First-principles data

[PBEsol on HSE06 geometries] monoclinic ZrO2 [#14], niobium–fluorine defect pair (Nb_{Zr}–F_{i}), charge -1, spin 1/2, about C1 symmetry, nucleus: Zr with 7 O at 2.05 to 2.30 Å, 3.38 Å from the atom with the most spin: net spin on the atom (in its Voronoi cell) = 0.008 electrons
[PBEsol on HSE06 geometries] rutile SnO2 [P42/mnm], Pt on Sn's site, charge +1, spin 1/2, about D2h symmetry, nucleus: Sn with 6 O at 2.06 to 2.08 Å, 3.2 Å from the atom with the most spin, mean of 2 alike: net spin on the atom (in its Voronoi cell) = -0.001 electrons